We ran HSE06@PBE on a neutral Sn interstitial (Sn_i) in ordered Sn0.5Ge2.5N4 (#6) (28-atom simulation cell) and found that its calculated maximum bandgap in the neighbourhood of the Fermi energy is 1.803 eV and its calculated gap between the highest occupied and lowest unoccupied levels is 1.803 eV.
When a C dopant on a N site (C_N) (site 4 of 6) in Al3B5N8 (#8) (sublattice concentration 1/16) is calculated with HSE06, the calculated maximum bandgap in the neighbourhood of the Fermi energy is 2.644 eV and the calculated gap between the highest occupied and lowest unoccupied levels is 0.000 eV.